Simulation summary

crystal  case  theory  Hirshfeld charge on W [e]  Hirshfeld spin on W
gaseous W(CO)5(NH3)⁻  doublet, in loosely held pieces, anion of: amminepentacarbonyltungsten  ωB97X-D3(BJ)  -0.04  0.27